Compound  Symmetry  Case  Method  Remark  Minimum Cu–O interatomic distance in charge state -3 [Å]  off-centre displacement of the Cu atom at charge -3 [Å]
ordered Hf0.5Zr0.5O2  Cmmm  Cu_Hf  DD-RSH-CAM  this charge state isn't settled  2.19  0.07